crystal	space group	system	functional	work function [eV]
CaTlBi₂(111) slab	P4/mmm	-	r²SCAN+rVV10	3.68
Ta₂V₃Os(011̄5) slab	R3̄m	-	DFT-r2SCAN	4.22
ThSc₂Fe₉(101̄4) slab	R3̄m	-	DFT-r2SCAN	3.47
Ag₃HfTe₄(100) slab	P4̄3m	-	DFT-r2SCAN	5.06
HfZrAu₂Ga₂(0001) slab	P6̄m2	-	DFT-r2SCAN	3.03
SrGaGe(101̄4) slab	P6₃/mmc	-	DFT-r2SCAN	3.45
Nd₂Ni₂Al(013) slab	Immm	nonmagnetic calculation	DFT-r2SCAN	3.22
TiMnGe2	Pbam	(001) surface	DFT-r2SCAN	4.93
VNi₂Ir(112) slab	I4̄m2	nonmagnetic calculation	DFT-r2SCAN	5.06
Pd₆B(110) slab	C2/c	-	RPBE	4.38
EuGe2-type calcium disilicide(101̄1) slab	-	-	r²SCAN+rVV10	3.64
Ni2GaGe3	C2221	(011) surface, no spin	DFT-r2SCAN	4.71
BaZnIn(201̄) slab	C2/m	-	DFT-r2SCAN	2.17
Ti₂Nb₃Mo₄(011̄1) slab	P3̄m1	-	DFT-r2SCAN	3.48
ScTi₂PtN(100) slab	I4/mcm	-	DFT-r2SCAN	3.08
ThCu₂Si₂(103) slab	I4/mmm	-	DFT-r2SCAN	3.78